Calculated properties

crystal; symmetry; system; theory; remark; result
monoclinic HfO2; P2_1/c, monoclinic; Zr_Hf–Ti_Hf center, charge -2, spin 1, about C1 symmetry, nucleus: O with 3 Hf at 2.09 to 2.21 Å and 1 Ti at 2.26 Å, 2.26 Å from the atom with the most spin; r2SCAN on HSE06 geometries; in a test radical the isotropic part was over 25% off the all-electron value; "isotropic ¹⁷O hyperfine coupling a -0.47 MHz; axial ¹⁷O hyperfine coupling b (A∥ = a + 2b) -1.31 MHz"
α-Al2O3; R-3c, rhombohedral; S_O center, charge +1, spin 1/2, about C2 symmetry, nucleus: O with 4 Al at 1.87 to 2.00 Å, 2.67 Å from the atom with the most spin, mean of 2 alike; DD-PBE0 on HSE06 geometries; this charge is never the stable one; "isotropic ¹⁷O hyperfine coupling a -8.54 MHz; axial ¹⁷O hyperfine coupling b (A∥ = a + 2b) -6.52 MHz; quadrupole coupling eQVzz/h of ¹⁷O 2.59 MHz; net spin on the atom (in its Voronoi cell) 0.036 electrons"